DFT results

| Crystal | System | Method | Remark | Result |
|---|---|---|---|---|
| N_Si substitutional defect at the C54 TiSi2(311)/Si(111) interface | incorporated dose: 1.3x10^14 at/cm2 | r2SCAN | another sort of site lies lower; the contact is strongly strained; an idealized interface; this method failed its lab check | energy of segregation from the silicon interior to the interface -2.16 eV; segregation energy referenced to the C54-TiSi2 interior (negative favours the interface) -2.21 eV; partition energy between C54-TiSi2 and Si (E in C54-TiSi2 minus E in Si) 0.05 eV |
| interstitial H at the Si/Si0.75Ge0.25(001) interface | incorporated dose: 1.66x10^14 at/cm2 | HSE06 | the alloy is an ordered stand-in | E_seg (relative to bulk Si0.75Ge0.25) -0.04 eV; energy of segregation from the silicon interior to the interface 0.00 eV; dopant energy in bulk Si relative to bulk Si0.75Ge0.25 -0.04 eV |
| interfacial Cu_i in Si0.5Ge0.5/Ge(001) | incorporated dose: 1.55x10^14 at/cm2 | r2SCAN | another sort of site lies lower; the alloy is an ordered stand-in | energy of segregation from the germanium interior to the interface -0.39 eV; E_seg (relative to bulk Si0.5Ge0.5) 0.02 eV; partition energy ΔE_part (Si0.5Ge0.5 − Ge) -0.40 eV |
| C in place of Si at the interface of C54-TiSi2(010) on Si(001) | 1.35×10¹⁴ per cm² | HSE06 | another sort of site lies lower; the contact is strongly strained; an idealized interface; the same calculation in r2SCAN failed its lab check | energy of segregation from the silicon interior to the interface -1.09 eV; segregation energy referenced to the C54-TiSi2 interior (negative favours the interface) -3.25 eV; partition energy between C54-TiSi2 and Si (E in C54-TiSi2 minus E in Si) 2.16 eV |
| Sn replacing Al or Ga at the interface of Al0.5Ga0.5As grown on GaAs(001) | incorporated dose: 1.56x10^14 at/cm2 | r2SCAN | - | E_seg (relative to bulk GaAs) -0.06 eV; E_seg (relative to bulk Al0.5Ga0.5As) 0.03 eV; site-energy difference ΔE (Al0.5Ga0.5As interior − GaAs interior) -0.09 eV |
| N replacing Si at the interface between Si(111) and SiO2, abrupt interface structure | incorporated dose: 0.65x10^14 at/cm2 | r2SCAN | another sort of site lies lower; an idealized interface; this method failed its lab check | energy of segregation from the silicon interior to the interface -1.07 eV |
| W in place of Ti at the interface of TiN(001) on In0.5Ga0.5As(001) | 1.44×10¹⁴ per cm² | r2SCAN | the contact is strongly strained; an idealized interface; this method failed its lab check on Si and Ge | E_seg (relative to bulk TiN) -0.48 eV |
| F as an interstitial at the interface of Si0.75Ge0.25 on Si(110) | 1.19×10¹⁴ per cm² | HSE06 | the alloy is an ordered stand-in | energy of segregation from the silicon interior to the interface -0.04 eV; E_seg (relative to bulk Si0.75Ge0.25) -0.01 eV; partition energy ΔE_part (Si0.75Ge0.25 − Si) -0.03 eV |